Computed values

According to r2SCAN, Ti3ON3 (I-43m) has a minimum over directions of the phonon-limited resistivity ρ at 300 K (r2SCAN, with SOC correction if any) of 140.20 μΩ·cm. According to r2SCAN, La4Cu3O4S4 (No. 121) has a minimum over directions of the phonon-limited resistivity ρ at 300 K (r2SCAN, with SOC correction if any) of 76.69 μΩ·cm. According to r2SCAN, CaGaGe (calcium gallium germanide) (No. 194) has a minimum over directions of the phonon-limited resistivity ρ at 300 K (r2SCAN, with SOC correction if any) of 76.14 μΩ·cm. At the r2SCAN level, CaCu3Zn2 intermetallic (No. 65) (spin-orbit: if heavy) shows a minimum over directions of the phonon-limited resistivity ρ at 300 K (r2SCAN, with SOC correction if any) of 6.22 μΩ·cm, a resistivity anisotropy ρ_max/ρ_min (r2SCAN, with any spin-orbit correction) of 1.72, a r2SCAN Ziman electron-phonon resistivity at 77 K, SOC-corrected where applicable of 1.47 μΩ·cm, a d ln ρe-ph/dT at T = 300 K (r2SCAN, SOC-corrected where applicable) of 0.355 % per K, a Drude relaxation time at 300 K (r2SCAN, with any spin-orbit correction) of 11.4 fs and an ωp (r2SCAN + SOC correction, if any) of 7.16 eV. According to r2SCAN, CaAgGa intermetallic (No. 62) has a minimum over directions of the phonon-limited resistivity ρ at 300 K (r2SCAN, with SOC correction if any) of 23.48 μΩ·cm. At the r2SCAN level, Li5MgIn2 intermetallic (No. 166) (spin-orbit: if heavy) shows a minimum over directions of the phonon-limited resistivity ρ at 300 K (r2SCAN, with SOC correction if any) of 10.76 μΩ·cm, a resistivity anisotropy ρ_max/ρ_min (r2SCAN, with any spin-orbit correction) of 1.16, a r2SCAN Ziman electron-phonon resistivity at 77 K, SOC-corrected where applicable of 1.79 μΩ·cm, a d ln ρe-ph/dT at T = 300 K (r2SCAN, SOC-corrected where applicable) of 0.375 % per K, a Drude relaxation time at 300 K (r2SCAN, with any spin-orbit correction) of 10.3 fs and an ωp (r2SCAN + SOC correction, if any) of 6.49 eV. According to r2SCAN, TmRh3C (thulium rhodium carbide) (No. 221) has a minimum over directions of the phonon-limited resistivity ρ at 300 K (r2SCAN, with SOC correction if any) of 27.15 μΩ·cm. At the r2SCAN level, NiAl2 intermetallic (No. 225) (spin-orbit: if heavy) shows a minimum over directions of the phonon-limited resistivity ρ at 300 K (r2SCAN, with SOC correction if any) of 5.42 μΩ·cm, a resistivity anisotropy ρ_max/ρ_min (r2SCAN, with any spin-orbit correction) of 1.00, a r2SCAN Ziman electron-phonon resistivity at 77 K, SOC-corrected where applicable of 0.56 μΩ·cm, a d ln ρe-ph/dT at T = 300 K (r2SCAN, SOC-corrected where applicable) of 0.393 % per K, a Drude relaxation time at 300 K (r2SCAN, with any spin-orbit correction) of 13.8 fs and an ωp (r2SCAN + SOC correction, if any) of 8.09 eV. At the r2SCAN level, TiMoB2 (titanium molybdenum boride) (No. 38) shows a minimum over directions of the phonon-limited resistivity ρ at 300 K (r2SCAN, with SOC correction if any) of 11.84 μΩ·cm. According to r2SCAN, MoN (molybdenum nitride) (No. 194) has a minimum over directions of the phonon-limited resistivity ρ at 300 K (r2SCAN, with SOC correction if any) of 14.05 μΩ·cm. According to r2SCAN, Heusler ScCu2In has a minimum over directions of the phonon-limited resistivity ρ at 300 K (r2SCAN, with SOC correction if any) of 14.18 μΩ·cm. According to r2SCAN, A15 V3As (Pm-3n) has a minimum over directions of the phonon-limited resistivity ρ at 300 K (r2SCAN, with SOC correction if any) of 75.38 μΩ·cm. According to r2SCAN, LaMg4Pd (Cmcm) (spin-orbit: if heavy) has a minimum over directions of the phonon-limited resistivity ρ at 300 K (r2SCAN, with SOC correction if any) of 27.83 μΩ·cm, a resistivity anisotropy ρ_max/ρ_min (r2SCAN, with any spin-orbit correction) of 2.10, a r2SCAN Ziman electron-phonon resistivity at 77 K, SOC-corrected where applicable of 8.12 μΩ·cm, a d ln ρe-ph/dT at T = 300 K (r2SCAN, SOC-corrected where applicable) of 0.350 % per K, a Drude relaxation time at 300 K (r2SCAN, with any spin-orbit correction) of 8.1 fs and an ωp (r2SCAN + SOC correction, if any) of 3.81 eV. At the r2SCAN level, Sc3Rh4Cu (R-3m) shows a minimum over directions of the phonon-limited resistivity ρ at 300 K (r2SCAN, with SOC correction if any) of 11.26 μΩ·cm. According to r2SCAN, Na6Ag7 (R-3m) has a minimum over directions of the phonon-limited resistivity ρ at 300 K (r2SCAN, with SOC correction if any) of 6.19 μΩ·cm. At the r2SCAN level, Y2MgZn3 (P-3m1) shows a minimum over directions of the phonon-limited resistivity ρ at 300 K (r2SCAN, with SOC correction if any) of 53.51 μΩ·cm. At the r2SCAN level, Mg2ScO3 (magnesium scandium oxide) (No. 71) shows a minimum over directions of the phonon-limited resistivity ρ at 300 K (r2SCAN, with SOC correction if any) of 25.68 μΩ·cm. At the r2SCAN level, Ca2RuGe2 (calcium ruthenium germanide) (No. 12) shows a minimum over directions of the phonon-limited resistivity ρ at 300 K (r2SCAN, with SOC correction if any) of 40.65 μΩ·cm. According to r2SCAN, LaIn3 intermetallic (No. 221) (spin-orbit: if heavy) has a minimum over directions of the phonon-limited resistivity ρ at 300 K (r2SCAN, with SOC correction if any) of 18.19 μΩ·cm, a resistivity anisotropy ρ_max/ρ_min (r2SCAN, with any spin-orbit correction) of 1.00, a r2SCAN Ziman electron-phonon resistivity at 77 K, SOC-corrected where applicable of 3.87 μΩ·cm, a d ln ρe-ph/dT at T = 300 K (r2SCAN, SOC-corrected where applicable) of 0.343 % per K, a Drude relaxation time at 300 K (r2SCAN, with any spin-orbit correction) of 7.6 fs and an ωp (r2SCAN + SOC correction, if any) of 5.95 eV. At the r2SCAN level, Sc4GaS3 (scandium gallium sulfide) (No. 139) shows a minimum over directions of the phonon-limited resistivity ρ at 300 K (r2SCAN, with SOC correction if any) of 23.12 μΩ·cm. According to r2SCAN, PdAsSe (No. 198) has a minimum over directions of the phonon-limited resistivity ρ at 300 K (r2SCAN, with SOC correction if any) of 38.15 μΩ·cm. According to r2SCAN, Ti3TcRh2 intermetallic (No. 164) (spin-orbit: if heavy) has a minimum over directions of the phonon-limited resistivity ρ at 300 K (r2SCAN, with SOC correction if any) of 23.18 μΩ·cm, a resistivity anisotropy ρ_max/ρ_min (r2SCAN, with any spin-orbit correction) of 1.18, a r2SCAN Ziman electron-phonon resistivity at 77 K, SOC-corrected where applicable of 3.28 μΩ·cm, a d ln ρe-ph/dT at T = 300 K (r2SCAN, SOC-corrected where applicable) of 0.374 % per K, a Drude relaxation time at 300 K (r2SCAN, with any spin-orbit correction) of 12.0 fs and an ωp (r2SCAN + SOC correction, if any) of 3.97 eV. According to r2SCAN, NbMo3 intermetallic (No. 225) has a minimum over directions of the phonon-limited resistivity ρ at 300 K (r2SCAN, with SOC correction if any) of 5.71 μΩ·cm. At the r2SCAN level, GaTi3N2 (gallium titanium nitride) (No. 194) shows a minimum over directions of the phonon-limited resistivity ρ at 300 K (r2SCAN, with SOC correction if any) of 74.21 μΩ·cm. According to r2SCAN, CaZn5 intermetallic (No. 191) has a minimum over directions of the phonon-limited resistivity ρ at 300 K (r2SCAN, with SOC correction if any) of 9.38 μΩ·cm. According to r2SCAN, Sc5N4 (scandium nitride) (No. 166) has a minimum over directions of the phonon-limited resistivity ρ at 300 K (r2SCAN, with SOC correction if any) of 26.94 μΩ·cm. According to r2SCAN, Sr2CuSi3 (Fmmm) has a minimum over directions of the phonon-limited resistivity ρ at 300 K (r2SCAN, with SOC correction if any) of 32.07 μΩ·cm. At the r2SCAN level, TmRh6Si4 (thulium rhodium silicide) (No. 187) shows a minimum over directions of the phonon-limited resistivity ρ at 300 K (r2SCAN, with SOC correction if any) of 22.22 μΩ·cm. At the r2SCAN level, Nb2CuSi2 (Immm) shows a minimum over directions of the phonon-limited resistivity ρ at 300 K (r2SCAN, with SOC correction if any) of 20.23 μΩ·cm. According to r2SCAN, Sc5O7 (scandium oxide) (No. 12) has a minimum over directions of the phonon-limited resistivity ρ at 300 K (r2SCAN, with SOC correction if any) of 27.27 μΩ·cm. At the r2SCAN level, Nb2VC2 (niobium vanadium carbide) (No. 166) (spin-orbit: if heavy) shows a minimum over directions of the phonon-limited resistivity ρ at 300 K (r2SCAN, with SOC correction if any) of 15.79 μΩ·cm, a resistivity anisotropy ρ_max/ρ_min (r2SCAN, with any spin-orbit correction) of 1.24, a r2SCAN Ziman electron-phonon resistivity at 77 K, SOC-corrected where applicable of 1.51 μΩ·cm, a d ln ρe-ph/dT at T = 300 K (r2SCAN, SOC-corrected where applicable) of 0.446 % per K, a Drude relaxation time at 300 K (r2SCAN, with any spin-orbit correction) of 11.5 fs and an ωp (r2SCAN + SOC correction, if any) of 4.86 eV. At the r2SCAN level, ScRu2Al intermetallic (No. 225) (spin-orbit: if heavy) shows a minimum over directions of the phonon-limited resistivity ρ at 300 K (r2SCAN, with SOC correction if any) of 20.24 μΩ·cm, a resistivity anisotropy ρ_max/ρ_min (r2SCAN, with any spin-orbit correction) of 1.00, a r2SCAN Ziman electron-phonon resistivity at 77 K, SOC-corrected where applicable of 3.10 μΩ·cm, a d ln ρe-ph/dT at T = 300 K (r2SCAN, SOC-corrected where applicable) of 0.364 % per K, a Drude relaxation time at 300 K (r2SCAN, with any spin-orbit correction) of 7.4 fs and an ωp (r2SCAN + SOC correction, if any) of 5.72 eV.